First-principles data

Within DFT-PBE, NaNbO₃ (R3m) ((11-20) plane strained biaxially by +3.6%, remaining dimensions unchanged) is found to have a mean distance to the closest neighbouring atom of 2.006 Å, a distance from sodium to the closest atom in its first coordination shell of 2.518 Å and a longest Na bond length in the first coordination shell of 2.558 Å.
MnAuSb (F-43m) (using the MnPtSb cell parameters) was studied in DFT-PBEsol, where its mean distance to the closest neighbouring atom equals 2.659 Å and its ⟨dNN⟩ (Au site, 8-fold coordination) equals 2.659 Å.
InNaO (P4/mmm) ((001) plane strained biaxially by +1%, remaining dimensions unchanged) was studied in DFT-PBEsol, where its mean distance to the closest neighbouring atom equals 2.279 Å, its distance from indium to the closest atom in its first coordination shell equals 2.223 Å and its longest In bond length in the first coordination shell equals 2.223 Å.
MgIn₂O₄ (Fd-3m) (using the MgRh₂O₄ cell parameters) was studied in DFT-PBEsol, where its mean distance to the closest neighbouring atom equals 1.966 Å and its ⟨dNN⟩ (In site, 6-fold coordination) equals 2.109 Å.
Within DFT-PBE, PdPtCo₂O₄ (C2/m) (+3% [001] uniaxial strain, lateral dimensions fixed) is found to have a mean distance to the closest neighbouring atom of 1.946 Å, a distance from platinum to the closest atom in its first coordination shell of 2.011 Å and a longest Pt bond length in the first coordination shell of 2.011 Å.
Within DFT-PBE, RbGaF4 (I-4m2) (on the lattice of CsGaF4) is found to have a mean distance to the closest neighbouring atom of 2.020 Å and a ⟨dNN⟩ (Rb site, 8-fold coordination) of 3.178 Å.
ordered Ge₀.₁₂₅Si₀.₈₇₅ (R3m) (using the PbSi₇ cell parameters) was studied in DFT-r2SCAN, where its mean distance to the closest neighbouring atom equals 2.427 Å and its ⟨dNN⟩ (Ge site, 4-fold coordination) equals 2.452 Å.
Within DFT-r2SCAN, K₅Sr₂Bi₃ (I4/mmm) (using the Rb₅Sr₂Bi₃ cell parameters) is found to have a mean distance to the closest neighbouring atom of 3.701 Å and an average distance from the K site to its first coordination shell of 4.021 Å.
HfN (P6₃/mmc) (+1.6% [0001] uniaxial strain, lateral dimensions fixed) was studied in DFT-PBE, where its mean distance to the closest neighbouring atom equals 2.284 Å, its distance from hafnium to the closest atom in its first coordination shell equals 2.284 Å and its longest Hf bond length in the first coordination shell equals 2.284 Å.
Within DFT-PBEsol, Mn₂Ni₄ZnGe (C2/m) (+2.4% [001] uniaxial strain, lateral dimensions fixed) is found to have a mean distance to the closest neighbouring atom of 2.490 Å, a distance from manganese to the closest atom in its first coordination shell of 2.484 Å and a longest Mn bond length in the first coordination shell of 2.682 Å.
Within DFT-PBEsol, HfTiNbN₃ (Imm2) (+1.5% shear, axes [010] and [100]) is found to have a mean distance to the closest neighbouring atom of 2.156 Å, a distance from hafnium to the closest atom in its first coordination shell of 2.168 Å and a longest Hf bond length in the first coordination shell of 2.200 Å.
Within DFT-PBE, CdSiO₃ (Pmn2₁) (using the ZnSiO₃ cell parameters) is found to have a mean distance to the closest neighbouring atom of 1.711 Å and a ⟨dNN⟩ (Cd site, 4-fold coordination) of 2.186 Å.
Within DFT-PBEsol, a two-dimensional structure of TiS₂ is found to have a mean distance to the closest neighbouring atom of 2.402 Å, a vertical height h between the lowest and highest atoms of 2.850 Å, a lattice constant a of 3.350 Å and a ⟨dNN⟩ (S site, 3-fold coordination) of 2.402 Å.
InMnO₃ (P6₃/mmc) ((0001) plane strained biaxially by -2.4%, remaining dimensions unchanged) was studied in DFT-PBEsol (remark: not the ground state), where its mean distance to the closest neighbouring atom equals 1.954 Å, its distance from oxygen to the closest atom in its first coordination shell equals 1.897 Å and its longest O bond length in the first coordination shell equals 1.908 Å.
Cr4GaAlC2 (P-6m2) (+1% biaxial strain in the (0001) plane, other dimensions held) was studied in DFT-PBE, where its mean distance to the closest neighbouring atom equals 2.147 Å, its distance from aluminum to the closest atom in its first coordination shell equals 2.689 Å and its longest Al bond length in the first coordination shell equals 2.881 Å.
LaYC2I2 (Cm) (+3.6% biaxial strain in the (001) plane, other dimensions held) was studied in PBE+D3(BJ), where its mean distance to the closest neighbouring atom equals 2.320 Å, its distance from lanthanum to the closest atom in its first coordination shell equals 2.519 Å and its longest La bond length in the first coordination shell equals 2.914 Å.